Calculated properties

| Compound | Case | Theory | Remark | Harmonic wavenumber [cm-1] |
|---|---|---|---|---|
| hydroxylated h-La₂O₃(0001) slab carrying 10.0 OH groups per nm² | band of the O-H stretch of weakly hydrogen-bonded OH bonded to three La (the lower in wavenumber of 2 such; one mode per cell), 1.2 nm² cell | GGA-PBEsol | such values missed their lab check in r2SCAN+rVV10; one of several forms of this termination | 3501 |
| SiO₂(101) (α-cristobalite, 4.9 single silanols/nm²) | gain peak (mostly the O-H stretch of OH bonded to Hf; the higher in wavenumber of 2 such) in the infrared difference spectrum (after less before, reacting groups only, field normal to the surface, 20 cm-1 line width) of the step O-Hf(NEtMe)(OH)2* + H2O → O-Hf(OH)3* + HNEtMe (earlier: Hf(NEtMe)4 binds at O-H and loses NEtMe as HNEtMe, then H2O replaces the grafted group's NEtMe with OH, releasing HNEtMe (twice)), 1.6 nm² cell | r2SCAN+rVV10 | such values missed their lab check in r2SCAN+rVV10; the product may have lower forms | 3927 |